B3LYP-D4/C-PCM with 12 explicit outer waters gives the [TeOF3(OH)]²⁻ dianion in the aqueous phase (square pyramidal, singlet) a mean bond length from Te to F of 2.230 Å, a mean bond length from Te to oxo of 1.867 Å, a mean bond length from Te to hydroxide of 2.005 Å, a number of hydrogen bonds donated to the outer waters of 1 and a number of hydrogen bonds accepted from the outer waters of 8.